DD-r²SCAN gives the N_O-Hᵢ complex in theta-Al₂O₃ (global-minimum configuration found for each charge state) (remark: the pair may not be bound; its two charges lie on unlike sites or axes; not checked against measurements) an E(0/-2) - E_VBM of 7.08 eV, a pressure coefficient of the (0/-2) charge transition level with respect to the valence band edge of 19 meV/GPa and a pressure coefficient of the (0/-2) transition level relative to the conduction band, as depth below the CBM of 27 meV/GPa.
r2SCAN gives an O atom (bonded to 1 Ga and 2 Zn; 3.30 Å from the defect) at an O vacancy (charge 0; the missing O was bonded to 1 Ga and 3 Zn; nearest metals Ga at 1.6 Å, Zn at 1.7 Å, Zn at 1.8 Å, Zn at 2.7 Å and Zn at 3.0 Å) in amorphous indium gallium zinc oxide with an atomic ratio of In:Ga:Zn = 1:3:6 (remark: such values missed their lab check; a learned potential made the glass) a ¹⁷O NMR quadrupolar coupling parameter C_Q of 4.38 MHz and a quadrupolar asymmetry of 0.34.